At the rev-vdW-DF2 level, Ta(CH3O)4(NH2) adsorbed on N-terminated ε-TaN(10-11) (remark: a bond is so stretched that an adsorbate may be little more than its pieces; some starts fell apart, so it may be short-lived) shows a closest Ta(ads)–N(surf) contact of 2.05 Å, a shortest bond from adsorbate Ta to surface Ta of 2.98 Å, a closest O(ads)–Ta(surf) contact of 2.07 Å, a closest N(ads)–Ta(surf) contact of 2.21 Å, a length of the longest Ta-O bond within the adsorbed species of 2.15 Å and a length of the longest C-O bond within the adsorbed species of 1.44 Å.